First-principles data

[r2SCAN] tetragonal BaTiO3 (space group P4mm), interstitial Ar (remark: the perfect host is probably unstable at 0 K; the guest may have taken a host atom's site; this charge state isn't settled): shortest Ar–O bond length, q = +3 = 2.35 Å